First-principles data

Q: What does HSE06 on r²SCAN geometries give for a Zn atom (bonded to 4 O; 2.22 Å from the defect) at interstitial H (charge -1; as a hydroxyl; nearest metals Zn at 2.2 Å, Zn at 2.3 Å, Zn at 2.4 Å, Zn at 2.5 Å and Zn at 2.8 Å) in amorphous gallium zinc oxide with an atomic Ga:Zn ratio of 1:1 (remark: such values missed their lab check; a learned potential made the glass; metals trap two of the electrons; includes a lasting rearrangement of the glass; the sign means little, as η is near 1)?
A: The ⁶⁷Zn NMR quadrupolar coupling parameter C_Q is 17.8 MHz.

Task: estimate the LAK on r²SCAN geometries result for a Zn atom (neighbours O at 1.96, 2.00 and 2.14 Å; H at 1.63 Å; nearest metal Ga at 2.86 Å; 1.63 Å from the defect) at an O vacancy holding one H (charge +1; as H on metal; the missing O was bonded to 2 Ga and 2 Zn; nearest metals Zn at 1.9 Å, Ga at 1.9 Å, Zn at 2.4 Å, Ga at 2.4 Å and Zn at 3.4 Å) in amorphous gallium zinc oxide with an atomic Ga:Zn ratio of 2:1 (remark: such values missed their lab check; a learned potential made the glass).
Answer: ⁶⁷Zn NMR quadrupolar coupling parameter C_Q 24.5 MHz and quadrupolar asymmetry parameter η_Q 0.35

Task: estimate the r²SCAN result for a Zn atom (neighbours O at 1.87, 1.94, 1.97 and 2.03 Å; nearest metal Zn at 2.77 Å; 3.44 Å from the defect) at an O vacancy (charge +2; the missing O was bonded to 1 In and 3 Zn; nearest metals Zn at 1.9 Å, Zn at 2.1 Å, In at 2.5 Å, Zn at 2.6 Å and Zn at 3.1 Å) in amorphous In-Ga-Zn oxide (In:Ga:Zn = 2:1:3) (remark: such values missed their lab check; a learned potential made the glass).
Answer: ⁶⁷Zn NMR quadrupolar coupling parameter C_Q -16.9 MHz and quadrupolar asymmetry parameter η_Q 0.33

Task: estimate the LAK on r²SCAN geometries result for a Zn atom (bonded to 4 O; 3.60 Å from the defect) at interstitial H (charge -1; as H on metal; nearest metals Zn at 1.7 Å, In at 1.9 Å, Zn at 2.2 Å, Zn at 3.3 Å and In at 3.5 Å) in amorphous indium gallium zinc oxide with an atomic ratio of In:Ga:Zn = 5:1:6 (remark: such values missed their lab check; a learned potential made the glass; usually not the lowest form at this charge).
Answer: ⁶⁷Zn NMR quadrupolar coupling parameter C_Q 26.6 MHz

Q: What does LAK on r²SCAN geometries give for a Zn atom (bonded to 3 O and 1 H; to 4 O without the defect; 1.85 Å from the defect) at an O vacancy holding one H (charge -1; as H on metal; the missing O was bonded to 4 Zn; nearest metals Zn at 1.8 Å, Zn at 1.8 Å, Zn at 2.0 Å, Zn at 2.1 Å and Zn at 2.9 Å) in amorphous indium zinc oxide with an atomic In:Zn ratio of 1:2 (remark: such values missed their lab check; a learned potential made the glass; it may ionize in a larger cell; metals trap two of the electrons, and in HSE06 such forms are almost never as stable as charge +1)?
A: The ⁶⁷Zn NMR quadrupolar coupling parameter C_Q is 24.9 MHz.

Task: estimate the HSE06 on r²SCAN geometries result for a Zn atom (bonded to 4 O at 1.95 to 2.00 Å) in amorphous gallium zinc oxide with an atomic Ga:Zn ratio of 1:5 (non-defective cell, melt-quench realization 3) (remark: such values missed their lab check; a learned potential made the glass).
Answer: ⁶⁷Zn NMR quadrupolar coupling parameter C_Q -19.7 MHz

Task: estimate the HSE06 on r²SCAN geometries result for a Zn atom (bonded to 4 O at 1.99 to 2.05 Å) in amorphous indium gallium zinc oxide with an atomic ratio of In:Ga:Zn = 1:3:6 (non-defective cell, melt-quench realization 7) (remark: such values missed their lab check; a learned potential made the glass).
Answer: ⁶⁷Zn NMR quadrupolar coupling parameter C_Q -13.3 MHz